DFT results

* adsorbate-free Co(0001), surface Co atom (bonded to 9 Co, and to Cl and Al of the adsorbate; level with the adsorbate-free surface's top heavy atom) beside intact adsorbed AlMe2Cl, coverage 1.19 per nm²: r2SCAN ΔSCF on r2SCAN+rVV10 geometries (remark: its lab check passed, but had no case like this; partly dissociated, with a bond stretched by over 18%; at best metastable, as a reacted form is lower; about the mean of a spin-split line) core-level Co 2p3/2 binding-energy shift (relative to the substrate's own line) -0.11 eV, initial-state part of the Co 2p3/2 shift (relative to the substrate's own line) -0.20 eV, final-state (screening) part of the Co 2p3/2 shift (relative to the substrate's own line) 0.09 eV